low-density amorphous InGaZnO4 (5.53 g/cm³), O atom (bonded to 1 In, 1 Ga and 1 Zn at 1.85 to 2.09 Å), melt-quench model no. 2, without defects / HSE06 on r2SCAN geometries (remark: such values missed their lab check; a learned potential made the glass) / nuclear quadrupole coupling constant C_Q of ¹⁷O 4.44 MHz
the gas-phase reaction BBr3 + H2O → BBr2(OH) + HBr / transition-state theory on ωB97M(2)//PBE0-D3(BJ) (remark: not checked against measurements; the barrier from the reactants' complex may be much higher) / base-10 logarithm of the per-molecule reaction rate in s⁻¹ at 200 °C and p(co-reactant) = 100 Pa -1.0 / base-10 logarithm of the per-molecule reaction rate in s⁻¹ at 300 °C and p(co-reactant) = 100 Pa -0.3 / base-10 logarithm of the per-molecule reaction rate in s⁻¹ at 400 °C and p(co-reactant) = 100 Pa 0.2
β-Si3N4, chromium-for-silicon substitution, net charge 0, S = 1 spin state, roughly Cs-symmetric / r2SCAN on HSE06 geometries / combined contribution of all chromium atoms to the net spin magnetisation 1.86 electrons / combined contribution of all nitrogen atoms to the net spin magnetisation 0.08 electrons / combined contribution of all silicon atoms to the net spin magnetisation 0.06 electrons
gas-phase DEA reaction ClNO + e⁻ → NCl⁻ + O / r2SCAN-D4//ωB97X-D3(BJ) (remark: not checked against measurements) / minimum energy thermochemically required for the reaction at 0 K 4.80 eV
(111) face of TiN with a full O adlayer, one-third H-capped, occupying the positions of the missing next N layer, Ga atom (bonded to 3 C, and to O of the surface) of intact adsorbed GaEt3, coverage = 1.08/nm2 / r2SCAN+rVV10 (remark: an idealized termination) / distance from Ga to its nearest bonded C neighbour 2.00 angstrom / longest Ga-C bond distance 2.01 angstrom / d(Ga–O_surf) 2.15 angstrom / Δz above the uppermost heavy atom of the adsorbate-free surface 2.1 angstrom
the gas-phase reaction PdCp(allyl) + NH3 → Pd(allyl)(NH2) + CpH / PBE0-D3(BJ) (remark: not checked against measurements; the saddle lies below the separated products; the barrier from the reactants' complex may be much higher) / single-step enthalpy barrier at 298 K from separated reactants 73.5 kJ mol⁻¹ / entropy change from separated reactants to the transition state of one step (298 K, 1 bar) -153 J/(mol K)
HfC [Fm-3m], Cu migration by the vacancy mechanism, on Hf's site, paired with a vacancy of Hf / optB86b-vdW on r2SCAN geometries (remark: the same calculation in r2SCAN missed its lab check; a lower path may be missing) / activation energy of diffusion at a fixed vacancy concentration 2.11 eV
Pd(111) with one top-layer Pd atom replaced by Mg / r2SCAN+rVV10 on rescaled rev-vdW-DF2 geometries (remark: the same calculation in rev-vdW-DF2 missed its lab check on pure metals) / ΔE_sub (Mg from Mg(s), Pd to Pd(s)) -2.19 eV / solute segregation energy (zero at the corresponding site 4.5 Å deep, negative where this site is more stable) -0.02 eV
perovskite (SrTiO3)_4 containing 1 substitutional Zr at Ti positions, (111) film clamped to the lattice of SrRuO3, space group P1, pseudocubic axes a ≤ b ≤ c, single domain at 0 K and fixed strain / r2SCAN+rVV10 with PBEsol's Born charges and ε∞ (remark: this method missed its lab check; a very soft mode makes the permittivity uncertain normal to the film; functionals disagree over twofold along one direction; for one orientation of the dopants; the cell is polar, so this may be a frozen ferroelectric's response; omits the quantum motion that keeps real SrTiO3 non-polar) / lowest principal static k-value 50.9 / intermediate principal static dielectric constant 262 / largest principal zero-frequency dielectric constant 481
a-HfO2 (6.7 OH/nm²), reaction HfCl4 → HfCl3* + Cl* at a full inhibitor layer of ethanethiol (bound by EtSH + OH* → C2H5S* + H2O; 3.3 per nm²), lateral cell area: 1.19 nm² / r2SCAN+rVV10 (remark: not checked against measurements; one patch of a glass that a learned potential made) / energy change of reaction from isolated reactants to adsorbed products -1.30 eV
H2S adsorbed on zinc-blende ZnS(110), with one H2S for each top Zn, a third of them split into SH and H, associative (non-dissociative) adsorption at 0.82 nm⁻² / r2SCAN+rVV10 / shortest S-H···S hydrogen bond length, from the adsorbate's H to the acceptor 2.63 angstrom / largest S-H bond length change upon adsorption 0.009 angstrom
isolated neutral Ga–Br atom pair, lowest state identified, spin-unrestricted SCF / scalar-relativistic r2SCAN / net number of unpaired electrons at 1.2 Å 0.00 / net number of unpaired electrons at 1.3 Å 0.00 / net number of unpaired electrons at 1.4 Å 0.00 / net number of unpaired electrons at 1.5 Å 0.00 / net number of unpaired electrons at 1.6 Å 0.00 / net number of unpaired electrons at 1.8 Å 0.00
scandium-doped Hf0.5Zr0.5O2 in the polar Pca2_1 phase, Sc on 6.25% of cation sites with compensating V_O on 1.56% of O sites, epitaxially strained to the (111) plane of the polar phase at +3% biaxial strain, in its own lowest-energy orientation, single Hf15Zr15Sc2O63 SQS / GGA-PBEsol (remark: not checked against measurements) / shortest lattice parameter of the pseudocubic cell 5.094 angstrom / intermediate axis length of the pseudocubic unit cell 5.115 angstrom / largest pseudocubic lattice parameter 5.296 angstrom
single Mo adatom on 1L-WSe2 / HSE06+D3(BJ)//r2SCAN+rVV10 (remark: the same calculation in r2SCAN+rVV10 missed its lab check on metal adatoms) / adsorption energy relative to the free atom (negative = bound) -1.010 eV
AlTi [P4/mmm], free-standing (111) slab, 0.23 nm thick,, 1 ML film, 4-atom cell indexing / RPBE on rescaled r2SCAN geometries / electronic density of states at the Fermi energy, N(EF) 1.16 states/(eV atom)
a-TiO2 (4.1 OH/nm²), reaction C3H9OSi* + H2 → C3H10OSi + H* at a full inhibitor layer of (dimethylamino)trimethylsilane (bound by SiMe3(NMe2) + H* → SiC3H9* + C2H7N; 3.4 per nm²), supercell area 1.46 nm², p_gas = 10 Pa / transition-state theory on HSE06-D3(BJ)//r2SCAN+rVV10 (remark: r2SCAN+rVV10 missed its lab check on layers' densities and losses; one patch of a glass that a learned potential made) / Arrhenius activation energy of the reaction from the adsorbed state at 250 °C 1.70 eV / base-10 logarithm of the unimolecular rate constant from the adsorbed state in s⁻¹ at 250 °C -5.5 / log10 kr (reverse reaction, kr in s⁻¹) at 250 °C 12.7 / log10 of the fraction of impinging molecules that react at 250 °C -18.9
bare Mo(110), reaction [C4H9S]* + Ru(tmm)(CO)3 → [C4H9S]Ru(tmm)(CO)2* + CO (Ru(tmm)(CO)3 = tricarbonyl(trimethylenemethane)ruthenium) at a full inhibitor layer of butanethiol (bound by BuSH → C4H9S* + ½ H2; 5.9 per nm²), 1.54 nm² cell, gas at 10 Pa / transition-state theory on rev-vdW-DF2//r2SCAN+rVV10 (remark: not checked against measurements; from a constrained structure, not a true saddle; other bonds change too; the final products' energy is unknown; with estimated vibrations) / log10 of the net rate per site in s⁻¹ at 150 °C, ignoring competing reactions -42.3 / log10 of the net rate per site in s⁻¹ at 250 °C, ignoring competing reactions -34.8 / log10 of the net rate per site in s⁻¹ at 350 °C, ignoring competing reactions -29.6
ScNi4Sn [F-43m], r2SCAN structure / r2SCAN + SOC + Boltzmann transport with a constant mean free path (remark: the same calculation in r2SCAN missed its lab check) / ordinary low-field Hall coefficient RH at 295 K (negative for electrons) 0.465 ×10⁻¹⁰ m³/C
Al adatom on Al-terminated θ-CuAl2(001), unreconstructed, termination with the lowest surface energy / r²SCAN (remark: not checked against measurements) / attempt frequency (Vineyard) 8.0 THz / magnitude of the imaginary frequency at the transition state 1.4 THz
breakup of the free TaCl(OH)⁻ ion into separated TaCl and OH⁻ fragments / ωB97M-V//ωB97X-D3(BJ) (remark: not checked against measurements; includes a large, rough spin-orbit shift; a ground state's spin is unsure) / dissociation energy (T = 0 K) 4.95 eV
electron-attachment-induced cleavage of vapor-phase SiClBr2I into neutral SiBr2I and the atomic chlorine anion / PBE0-D3(BJ)//ωB97X-D3(BJ) (remark: not checked against measurements) / minimum energy thermochemically required for the reaction at 0 K 0.79 eV
initially bare Si(100), with buckled dimers (p(2×2)), then modified (added Cl: 10.2 per nm²), recoil ejection of SiCl3 from the surface, kick along the outward normal to the group SiCl3 as a whole, which has 1 Si-Si bond to the surface and whose Si lies 1.03 Å below the highest atom, 1.18 nm² cell at 0 K / r²SCAN (remark: this method missed its lab check on differences between elements' cohesive energies) / single-point removal energy of neutral SiCl3 with no geometry optimization 2.59 eV
Cl_O in amorphous In-Ga-Zn-O (In:Ga:Zn = 5:1:6), O site, originally CN = 3 with r(O–Zn) = 1.90, 1.93 Å and r(O–In) = 2.09 Å, EC − EF = 0, w.r.t. ½Cl2 and ½O2 / HSE (remark: a learned potential made the glass; not checked against measurements; one site in one model; the ion has left its site, so it's more like an interstitial near a neutral vacancy; includes a lasting rearrangement of the glass) / formation energy of the defect in the -1 charge state 3.33 eV
GeSi3 [P-4m2], iron-for-silicon substitution, chemically ordered alloy, 2g lattice site, coordination shell of 2 Si and 2 Ge with mean radius 2.38 Å / r²SCAN / unpaired electron number in the q = 0 state 4 / local magnetic moment on the Fe atom in charge state 0, within its PAW sphere 3.17 Bohr magnetons